{"compound": "Mg2PtZn6", "space_group": "C2/m", "method": "r²SCAN", "average Bader volume per Mg atom [Å3]": 6.4, "average Bader volume per Pt atom [Å3]": 30.2, "average Bader volume per Zn atom [Å3]": 16.6}